Computed values

Ag3AuIn8 [I4/m, #87] by r2SCAN+SOC (remark: doubtful: it includes the strain energy of another functional's geometry) → energy difference ΔE with respect to the P422 ordered configuration 0.770 meV atom⁻¹